Rhodium substituting for aluminum (Rh(Al)) (4-fold site) in orthorhombic Ca2Al2O5 (Ima2) (1-in-8 replacement) was studied in ωB97X, where its calculated HOMO-LUMO energy gap ΔEHL equals 7.423 eV, its total spin magnetic moment of the cell equals 2 μB and its maximum local spin moment equals 1.387 μB.

Within PBEsol, a neutral Se vacancy in Pb2SSe (P4/nmm) (32-atom cell) is found to have a calculated HOMO-LUMO energy gap ΔEHL of 0.000 eV.

Within HSE06, hexagonal Y8CoIn3 (P63mc) is found to have a calculated HOMO-LUMO energy gap ΔEHL of 0.000 eV.

Au substituting for Ge in ilmenite-type ZnGeO3 (R-3) (1 in 8) was studied in r2SCAN, where its calculated HOMO-LUMO energy gap ΔEHL equals 1.020 eV.

Cu substituting for Au in HfAuN (R-3m) (1 in 8) was studied in r2SCAN+SOC, where its calculated HOMO-LUMO energy gap ΔEHL equals 0.000 eV.

Within LDA, bismuth substituting for antimony (Bi(Sb)) (site 1 of 5) in triclinic Ga5Al2As2Sb5 (P1) (1-in-10 replacement) is found to have a calculated HOMO-LUMO energy gap ΔEHL of 0.000 eV.

Within DD-r2SCANH, yttrium substituting for chromium (Y(Cr)) in C40 CrSi2 (1-in-9 replacement) (remark: doubtful: the moment doesn't fit the electron count, so bands are partly filled on this k-mesh) is found to have a calculated HOMO-LUMO energy gap ΔEHL of 0.000 eV, a total spin magnetic moment of the cell of 0.501 μB and a maximum local spin moment of 0.311 μB.

Within LDA, iodine substituting for selenium (I(Se)) (3-fold site) in monoclinic As2SSe2 (C2/m) (1-in-12 replacement) is found to have a calculated HOMO-LUMO energy gap ΔEHL of 0.000 eV.